layered hexagonal (held flat) AlN with Zn on 12.5% of the cation sites and compensating vacancies on 4.17% of the N sites (stress-free, one quasi-random Al42Zn6N46 cell) was studied in r²SCAN+rVV10, where its average AIM (Bader) charge of Al equals 2.52 e, its average AIM (Bader) charge of Zn equals 1.07 e and its average AIM (Bader) charge of N equals -2.44 e.
Within LC-ωPBE-D3(BJ)/SMD//B3LYP-D4, the aqueous cleavage of the Si-Cl bond of Si(OSiH3)3-Cl (a cluster model of SiO2 with leftover Cl) by water (helped by HF) (1 M etchant, 3 more waters treated explicitly, associative channel) (remark: this method missed its lab check; in ωB97M-V/SMD it lies below a neighboring minimum, so is no barrier from that side) is found to have a free-energy change from the separated reactants to the second transition state (Si–Cl bond scission accompanied by hydrogen transfer) at 25 °C of 55.9 kJ/mol.
Within binary-encounter-Bethe (BEB) theory on Hartree-Fock orbitals with an ωB97M-V threshold, gaseous GaFBr2 (name: dibromofluorogallium) (remark: not checked against measurements) is found to have a 12 eV total electron ionisation (EI) cross-section of 0.0882 Å², a 15 eV total electron ionisation (EI) cross-section of 1.42 Å², a 20 eV total electron ionisation (EI) cross-section of 3.94 Å², a 30 eV total electron ionisation (EI) cross-section of 7.25 Å², a 50 eV total electron ionisation (EI) cross-section of 9.92 Å² and a 70 eV total electron ionisation (EI) cross-section of 10.5 Å².
the aq. reaction forming Ti(OH)₃(OOH) plus Ti(OH)₄ from H₂O₂ plus Ti(OH)₃(OTi(OH)₃) (undissociated solutes at 1 mol L⁻¹ in pure water, no explicit solvent molecules) was studied in DLPNO-CCSD(T)/CBS//B3LYP-D4 plus ωB97M-V/SMD solvation (remark: checked against only a few measurements), where its free energy of reaction ΔGr (T = 25 °C) equals 18.4 kJ/mol.
Within ωB97M-V/SMD//B3LYP-D4 with no outer waters, the aqueous conversion of [Hf(H3SiO4)(OH)3(H2O)2] (distorted octahedral, singlet, ligand bound by 1 O, protonated at O ×3) to [Hf(H3SiO4)(OH)3(H2O)] (trigonal bipyramidal, singlet, ligand bound by 1 O, protonated at O ×3) (balanced by liquid water; ligand, in any protonation state: silicate) (remark: not checked against measurements) is found to have a standard free energy change ΔG° at 25 °C of 11.7 kJ/mol.
A vacancy of Zn in wurtzite ZnO (space group P63mc) (charge -1, spin 1/2, about Cs symmetry, nucleus: Zn with 4 O at 1.94 to 2.00 Å, 2.0 Å from the atom with the most spin, mean of 2 alike) was studied in r²SCAN on HSE06 geometries, where its ⁶⁷Zn electric quadrupole coupling e²qQ/h equals 13.4 MHz and its local spin population from Voronoi analysis equals 0.009 electrons.
Within DD-r²SCAN, a nearest-neighbor Li_Zn–V_In pair in monoclinic IGZO (InGaZnO₄) (space group P2/m) (cation-ordered structure, In site coordinated by 6 O, average distance 2.19 Å, total magnetic moment 2 μB for q = -2 and 1 μB for q = -3) (remark: one charge is never the lowest (negative U); the pair isn't bound at some charges; such values missed their lab check) is found to have an emission bandwidth at 0 K for electron capture by a center of charge -2 of 0.52 eV and an emission linewidth at 0 K for hole capture by the -3 charge state of 0.48 eV.
an isolated pair of neutral O and Ni atoms (lowest electronic state found, spin-unrestricted) was studied in scalar-relativistic r²SCAN, where its expectation value of S² at a separation of 0.4 Å equals 2.05, its expectation value of S² at a separation of 0.45 Å equals 2.05, its expectation value of S² at a separation of 0.5 Å equals 2.04, its expectation value of S² at a separation of 0.6 Å equals 2.03, its expectation value of S² at a separation of 0.7 Å equals 2.01 and its expectation value of S² at a separation of 0.8 Å equals 2.01.